Simulation summary

GGA-PBEsol predicts that a (010)-oriented surface of orthorhombic Sb$_2$Te$_3$ in Immm, #71 (6.2 Å film) has a γ$_{surf}$ of 0.24 J m-2.
PBE+D3(BJ) predicts that a sheet of GaS in P-6m2 (1 layer) has a computed minimum vertical band gap of 2.691 eV. As measured, bulk GaS (P63/mmc) has a smallest direct gap of 2.83 eV (single crystal, 298 K, peak position, possibly excitonic, reflection peak).
PBE+D3(BJ) predicts that the neutral fluorine interstitial in hexagonal TaWS$_4$ (tantalum tungsten sulfide) in P$\bar{6}$m2, #187 (24-atom cell) has a max. displacement of host atoms of 0.646 Å.
GGA-PBEsol gives the (11-20) surface of PtTe in R-3m (7.9 Å film) a vacuum work function of 4.84 eV.